Simulation summary

Pd2NiSn in Fm-3m; r2SCAN+rVV10; enthalpy of formation: -0.32 eV atom⁻¹